r2SCAN meta-GGA predicts that AuPd$_{2}$V (space group Cmcm, orthorhombic) (remark: not the ground state) has an average DOS within approximately ±0.2 eV of the Fermi level of 0.869 states/eV per atom, a spin polarization P close to the Fermi level of 64.25 %, a max. atomic spin moment m$_{s}$ of 1.886 μB and an energy relative to the P4/mmm phase of -7.75 meV per atom.
OFR2 predicts that Ni$_{2}$Cu$_{2}$ScLa (space group P$\bar{3}$m1, trigonal) has an average DOS within approximately ±0.2 eV of the Fermi level of 0.639 states/eV per atom.
r2SCAN meta-GGA predicts that InAuNb (space group P6$_{3}$/mmc, hexagonal) (constrained to the NbAuAl lattice) has an average DOS within approximately ±0.2 eV of the Fermi level of 0.639 states/eV per atom, a G$_{Hill}$ of 90.60 GPa, an E$_{Hill}$ of 243.2 GPa, a stiffness matrix element C11 of 421.8 GPa, a stiffness matrix element C12 of 266.3 GPa and a stiffness matrix element C13 of 157.7 GPa.
HSE06 hybrid DFT predicts that Al$_{6}$Ag$_{2}$NiCo (space group Amm2, orthorhombic) has an average DOS within approximately ±0.2 eV of the Fermi level of 0.187 states/eV per atom.
DFT (PBEsol) gives BaMg2LaFe (space group P4/mmm) an average DOS within approximately ±0.2 eV of the Fermi level of 0.926 states/eV per atom.
DFT (PBEsol) predicts that UNaS$_{4}$ (space group R$\bar{3}$m, rhombohedral) has an average DOS within approximately ±0.2 eV of the Fermi level of 0.697 states/eV per atom, a G$_{Hill}$ of 17.73 GPa, an E$_{Hill}$ of 46.44 GPa, a stiffness matrix element C11 of 118.6 GPa, a stiffness matrix element C12 of 69.95 GPa and a stiffness matrix element C13 of 19.83 GPa.
r2SCAN meta-GGA predicts that AlNi$_{5}$Co (space group I4mm, tetragonal) has an average DOS within approximately ±0.2 eV of the Fermi level of 0.977 states/eV per atom, a spin polarization P close to the Fermi level of -66.22 % and a max. atomic spin moment m$_{s}$ of 1.952 μB.
DFT-LDA predicts that PtFe$_{2}$Ti$_{3}$ (space group P4/mmm, tetragonal) has an average DOS within approximately ±0.2 eV of the Fermi level of 0.638 states/eV per atom.
DFT-LDA predicts that CuIn5 (space group P4/mmm) (remark: doubtful) has an average DOS within approximately ±0.2 eV of the Fermi level of 0.432 states/eV per atom.
r2SCAN+rVV10 predicts that Pd2Co3Ni2 (space group R3m) has an average DOS within approximately ±0.2 eV of the Fermi level of 1.058 states/eV per atom, a spin polarization P close to the Fermi level of -72.52 % and a max. atomic spin moment m$_{s}$ of 2.086 μB.
r2SCAN meta-GGA predicts that Ru$_{2}$LaLiO$_{6}$ (space group P4/mmm, tetragonal) has an average DOS within approximately ±0.2 eV of the Fermi level of 0.628 states/eV per atom.
DFT (PBEsol) predicts that FeRuSc$_{2}$O$_{6}$ (space group P4/mmm, tetragonal) has an average DOS within approximately ±0.2 eV of the Fermi level of 0.722 states/eV per atom, a spin polarization P close to the Fermi level of -55.53 % and a max. atomic spin moment m$_{s}$ of 1.824 μB.